First-principles data

Formula & Space group & Theory & Enthalpy of mixing ΔH$_{mix}$ from the P4/mcc end members Sr$_2$GaTaO$_6$ and Sr$_2$AlTaO$_6$ [meV per atom] \\
\hline
Sr$_4$AlGaTa$_2$O$_{12}$ & #83 & DFT (PBEsol) & 0.472 \\